PBE force theorem, Monte Carlo gives NaSrFe₂O₆ in Fm3̄m (transition: Curie) a Curie temperature from the magnetic force theorem of 376 K.

PBE force theorem, Monte Carlo gives C15 HfFe₂ (transition: Curie) a Curie temperature from the magnetic force theorem of 975 K. When it is measured, the Curie temperature is 591 K (MgCu2 type).

PBE force theorem, Monte Carlo predicts that hexagonal MnFeP (transition: Curie) has a Curie temperature from the magnetic force theorem of 916 K.

PBE force theorem, Monte Carlo gives MnFeCo₃ in R3m (transition: Curie) a Curie temperature from the magnetic force theorem of 1378 K.

PBE force theorem, Monte Carlo gives cubic perovskite calcium ferrate(IV) in Pm3̄m (transition: Curie) a Curie temperature from the magnetic force theorem of 807 K.

PBE force theorem, Monte Carlo predicts that YNi₁₂ in I4/mmm (transition: Curie) has a Curie temperature from the magnetic force theorem of 213 K.

PBE force theorem, Monte Carlo gives antiperovskite Co₃PdN (transition: Curie) a Curie temperature from the magnetic force theorem of 775 K.

PBE force theorem, Monte Carlo gives Co₆IrPd in Fm3̄m (transition: Curie) a Curie temperature from the magnetic force theorem of 1034 K.

PBE force theorem, Monte Carlo predicts that CoMn₂F₆ in P3̄1m (transition: Curie) has a Curie temperature from the magnetic force theorem of 268 K.

PBE force theorem, Monte Carlo predicts that Ni₉H in I4/mmm (transition: Curie) has a Curie temperature from the magnetic force theorem of 312 K.

PBE force theorem, Monte Carlo predicts that MnCo2B in Pnma (transition: Curie) has a Curie temperature from the magnetic force theorem of 852 K.

PBE force theorem, Monte Carlo predicts that ScFe₆Co₆ in C2/m (transition: Curie) has a Curie temperature from the magnetic force theorem of 1577 K.

PBE force theorem, Monte Carlo predicts that Mn₃FeSb₄ in Cmce (transition: Curie) has a Curie temperature from the magnetic force theorem of 371 K.

PBE force theorem, Monte Carlo predicts that YCo5 in P6/mmm (transition: Curie) has a Curie temperature from the magnetic force theorem of 1028 K. Experimentally, it has a Curie temperature of 977 K.

PBE force theorem, Monte Carlo gives MnCuGe in F4̄3m (transition: Curie) a Curie temperature from the magnetic force theorem of 824 K.

PBE force theorem, Monte Carlo gives LaMgCo4 in F-43m (transition: Curie) a Curie temperature from the magnetic force theorem of 554 K.